{"compound": "Fe2Co3Ni", "space_group": "P3m1", "system": "+1.5% biaxial strain in the (11-20) plane", "method": "LDA", "density of states within about 0.2 eV of the Fermi level [states/eV per atom]": 1.202, "spin polarisation near the Fermi level [%]": -63.04, "largest spin moment on one atom [μB]": 2.494}
{"compound": "FeCoPd2", "space_group": "I-4m2", "method": "PBEsol", "density of states within about 0.2 eV of the Fermi level [states/eV per atom]": 1.076, "mean Fermi velocity [10⁵ m/s]": 2.613, "spin polarisation near the Fermi level [%]": -71.80, "largest spin moment on one atom [μB]": 2.959}
{"compound": "YReFe2Si2", "space_group": "Cmmm", "method": "PBE", "density of states within about 0.2 eV of the Fermi level [states/eV per atom]": 0.862, "spin polarisation near the Fermi level [%]": -28.36, "largest spin moment on one atom [μB]": 1.548}
{"compound": "PdMn", "space_group": "Pm-3m", "system": "on the lattice of NiMn", "method": "PBE", "density of states within about 0.2 eV of the Fermi level [states/eV per atom]": 0.652, "mean Fermi velocity [10⁵ m/s]": 5.152, "spin polarisation near the Fermi level [%]": -44.96, "largest spin moment on one atom [μB]": 3.613, "observed": "unstrained PdMn (CuAuI type, P4/mmm): ordered moment 4.4 μB (for Mn, 298 K, neutron diffraction)"}
{"compound": "Si3CGe2", "space_group": "P3m1", "method": "LAK", "density of states within about 0.2 eV of the Fermi level [states/eV per atom]": 0.052}
{"compound": "TiWCN", "space_group": "P3m1", "method": "PBE", "density of states within about 0.2 eV of the Fermi level [states/eV per atom]": 0.342}
{"compound": "K2AuGaI6", "space_group": "P4/mmm", "system": "on the lattice of K2AuInI6", "method": "PBE", "remark": "doubtful", "density of states within about 0.2 eV of the Fermi level [states/eV per atom]": 0.135}
{"compound": "MgCrO2", "space_group": "R-3m", "method": "LDA", "remark": "not the ground state", "density of states within about 0.2 eV of the Fermi level [states/eV per atom]": 0.422, "mean Fermi velocity [10⁵ m/s]": 2.527, "spin polarisation near the Fermi level [%]": -31.81, "largest spin moment on one atom [μB]": 2.041}
{"compound": "B2 CaCd", "space_group": "Pm-3m", "system": "on the lattice of CaIn", "method": "PBEsol", "density of states within about 0.2 eV of the Fermi level [states/eV per atom]": 0.686, "mean Fermi velocity [10⁵ m/s]": 6.869}
{"compound": "Au2PbP2", "space_group": "Cmcm", "method": "vdW-DF-cx", "density of states within about 0.2 eV of the Fermi level [states/eV per atom]": 0.338}
{"compound": "ThS", "space_group": "Fm-3m", "method": "LDA (VWN)", "density of states within about 0.2 eV of the Fermi level [states/eV per atom]": 0.656, "mean Fermi velocity [10⁵ m/s]": 5.906}
{"compound": "Zr2VWSe8", "system": "two-dimensional structure, +3.6% biaxial strain in its plane", "method": "PBE", "remark": "not the ground state", "density of states within about 0.2 eV of the Fermi level [states/eV per atom]": 0.651, "spin polarisation near the Fermi level [%]": 39.02, "largest spin moment on one atom [μB]": 1.704}
{"compound": "TaNbV2N4", "space_group": "Pmm2", "system": "+2% biaxial strain in the (001) plane", "method": "PBEsol", "density of states within about 0.2 eV of the Fermi level [states/eV per atom]": 0.106, "energy relative to the unstrained cell [meV/atom]": 17.95, "mean in-plane stress, positive in tension [GPa]": 14.84}
{"compound": "MnFeB8", "space_group": "P2/m", "system": "-3% uniaxial strain along [001], other dimensions held", "method": "PBE", "density of states within about 0.2 eV of the Fermi level [states/eV per atom]": 0.161, "spin polarisation near the Fermi level [%]": -14.54, "largest spin moment on one atom [μB]": 0.460, "uniaxial stress, positive in tension [GPa]": -28.33}
{"compound": "Hf4C3N", "space_group": "Pm-3m", "system": "+2.4% biaxial strain in the (001) plane", "method": "revTPSS", "density of states within about 0.2 eV of the Fermi level [states/eV per atom]": 0.182}
{"compound": "LiSr4Mg", "space_group": "I422", "system": "-1.5% biaxial strain in the (100) plane", "method": "PBEsol", "density of states within about 0.2 eV of the Fermi level [states/eV per atom]": 1.109, "energy relative to the unstrained cell [meV/atom]": 0.758, "mean in-plane stress, positive in tension [GPa]": -0.215}
{"compound": "Ti5Al2C3 MAX phase", "method": "PBEsol", "density of states within about 0.2 eV of the Fermi level [states/eV per atom]": 0.334}
{"compound": "PdNi6", "space_group": "Immm", "system": "-0.8% biaxial strain in the (010) plane", "method": "PBEsol", "density of states within about 0.2 eV of the Fermi level [states/eV per atom]": 1.638, "spin polarisation near the Fermi level [%]": -79.26, "largest spin moment on one atom [μB]": 0.663, "energy relative to the unstrained cell [meV/atom]": 1.121, "mean in-plane stress, positive in tension [GPa]": -1.929}
{"compound": "hexagonal Ti3Sn", "system": "+4.5% shear strain between [11-20] and [0001]", "method": "PBEsol", "density of states within about 0.2 eV of the Fermi level [states/eV per atom]": 1.031, "energy relative to the unstrained cell [meV/atom]": 2.571, "shear stress [GPa]": 1.159}
{"compound": "BiRuO3", "space_group": "R3m", "method": "PBEsol", "density of states within about 0.2 eV of the Fermi level [states/eV per atom]": 0.599}
{"compound": "Sc3CoC4", "space_group": "Immm", "system": "-3% uniaxial strain along [100], other dimensions held", "method": "LDA", "density of states within about 0.2 eV of the Fermi level [states/eV per atom]": 0.384, "energy relative to the unstrained cell [meV/atom]": 10.27, "uniaxial stress, positive in tension [GPa]": -10.61}
{"compound": "Ti2Mo2CN", "space_group": "I-4m2", "system": "at 6 GPa", "method": "RPBE", "density of states within about 0.2 eV of the Fermi level [states/eV per atom]": 0.827}
{"compound": "Ti2IrNi", "space_group": "Fm-3m", "method": "PBE", "density of states within about 0.2 eV of the Fermi level [states/eV per atom]": 0.985, "mean Fermi velocity [10⁵ m/s]": 3.162}
{"compound": "NbSiC2", "space_group": "P3m1", "system": "+1% biaxial strain in the (0001) plane", "method": "LAK", "density of states within about 0.2 eV of the Fermi level [states/eV per atom]": 0.289}